First-principles data

a-InGaZnO$_4$ at a low density of 4.75 g/cm³, O atom (bonded to 2 In and 1 Ga; 3.18 Å from the defect) at interstitial H (charge +1; as a hydroxyl; nearest metals Ga at 2.4 Å, In at 2.7 Å, Zn at 2.9 Å, In at 2.9 Å and Zn at 3.2 Å) | LAK on r2SCAN geometries (remark: such values missed their lab check; a learned potential made the glass) | C_Q(¹⁷O) 4.82 MHz
amorphous multicomponent oxide with In, Ga and Zn cations in a mole ratio of 1:2:1, Ga atom (bonded to 5 O; 3.88 Å from the defect) at an O vacancy (charge +2; the missing O was bonded to 3 Ga; nearest metals Ga at 2.5 Å, Ga at 2.6 Å, Ga at 2.8 Å, Zn at 3.5 Å and Ga at 3.6 Å) | r2SCAN (remark: not checked against measurements; a learned potential made the glass; includes a lasting rearrangement of the glass; without the cell's charged background, about 0.2 eV higher per unit of positive charge; with the core hole its sign may differ) | initial-state Ga 1s core-level binding energy shift relative to the Ga average in the defect-free film 0.28 eV | initial-state Ga 1s core-level binding energy shift relative to the same atom in the defect-free structure 0.05 eV
gas-phase reaction MnBr → Mn + Br | a collision-limit estimate on ωB97M-V//PBE0-D3(BJ) (remark: not checked against measurements) | log10 of the upper limit to the high-pressure-limit rate constant (s⁻¹) at 200 °C -14.6 | log10 of the upper limit to the high-pressure-limit rate constant (s⁻¹) at 300 °C -9.6 | log10 of the upper limit to the high-pressure-limit rate constant (s⁻¹) at 400 °C -6.1
bare Co(0001), ordered monolayer of the carboxylic acid C12H24O2 (R-COOH → RCOO* + ½ H2, R = undecyl), 3.81 molecules per nm², 1 per cell | BEEF-vdW on rev-vdW-DF2 geometries (remark: not checked against measurements) | grafting energy per molecule from the vapour onto the ungrafted surface (favourable when negative) -1.43 eV | work function Φ of the uncoated substrate 5.14 eV
a-MoO$_3$ with 4.1 OH/nm² (Mo native oxide model), reaction O-H* + RuO4 → O* and (RuO4·H)*, slab cell with a surface area of 1.46 nm² | rev-vdW-DF2//r2SCAN+rVV10 (remark: not checked against measurements; one patch of a glass that a learned potential made) | energy of the adsorbed products relative to the separated reactants 0.70 eV
the aqueous cleavage of the Ga-P bond of Ga(OH)2(H2O)-PH2 (a cluster model of GaP) by HF, 3 further explicit waters, etchant at 1 mol/L, a path on which the metal first binds the new group | ωB97M-V/SMD//B3LYP-D4 (remark: this method missed its lab check; includes the metal's uptake of water; the metal may hold too few waters) | E$_{el}$(product complex) − E$_{el}$(separated reactants) -74.6 kJ/mol
free-standing α-PbO$_2$-type (Pbcn) TiO$_2$(110) slab with 2 cation layers, indices based on a 4.5 × 5.5 × 4.9 Å unit cell, bare surfaces | r2SCAN+rVV10 (remark: this method missed its lab check) | surface relaxation of the metal-layer spacing d_1,2 compared with the bulk crystal (first layer outermost, mean of both surfaces) -1.2 %
Si$_4$O$_5$N$_2$ in non-crystalline form, one Ne atom, static structure, most stable location in one simulation box, center-to-nearest-atom distance in undisturbed glass: 2.85 Å, shortest contact: Ne···O 2.87 Å | r2SCAN+rVV10 (remark: a learned potential made the glass) | guest harm. vib. freq. (highest, glass fixed) 100 cm-1 | harmonic vibrational frequency of the guest's 2nd highest mode with the glass atoms frozen 60 cm-1 | 3rd highest harmonic frequency from the guest-only partial Hessian 40 cm-1
hydroxylated m-ZrO$_2$($\bar{1}$11) with 4.5 × 10¹⁴ bridging OH/cm², reaction O-H* + RuCp2 → O-Ru(C5H5)* + CpH (RuCp2 = bis(cyclopentadienyl)ruthenium), 1.33 nm² supercell, gas pressure 10 Pa | transition-state theory on r2SCAN+rVV10 (remark: this method missed its lab check on sticking probabilities; an upper limit) | log10 of the net rate per site in s⁻¹ at 150 °C, ignoring competing reactions -14.3 | log10 of the net rate per site in s⁻¹ at 250 °C, ignoring competing reactions -11.6 | log10 of the net rate per site in s⁻¹ at 350 °C, ignoring competing reactions -9.8 | log10 of the net rate per site in s⁻¹ at 450 °C, ignoring competing reactions -8.5
gas-phase dissociation SiCl3(NiPr2)⁺ → SiCl3 + NiPr2⁺ (rearranged) | ωB97M-V//ωB97X-D3(BJ) (remark: not checked against measurements) | 0 K dissociation energy 1.05 eV
gaseous AlFBr2, name: dibromofluoroaluminium | B2GP-PLYP-D3(BJ)//ωB97X-D3(BJ) | VIE 11.12 eV | adiabatic ionisation potential (AIP) 10.73 eV
MoO(NH)(OH)* dissociation to MoO$_2$(NH)* and H* on the Mo/N termination of β-Mo$_2$N(001) | optB88-vdW//rev-vdW-DF2 (remark: this method puts whole depositions too far uphill) | surface reaction energy ΔE, each adsorbate in its own cell -0.54 eV